An O atom (neighbours Ga at 2.07 Å (which has 5 O), In at 2.09 Å (5 O), In at 2.13 Å (6 O), Zn at 2.27 Å (5 O)) in non-crystalline InGaZnO4 (defect-free, quenched sample 7, rearranged to a lower-energy structure, broadened by 1 eV, energy axis aligned to the experimental ZnO peak) was studied in r²SCAN with a full core hole (remark: not checked against measurements; a learned potential made the glass), where its peak cross-section of the O K-edge absorption (1st of 2 peaks) equals 0.76 Mb and its peak cross-section of the O K-edge absorption (2nd of 2 peaks) equals 0.86 Mb.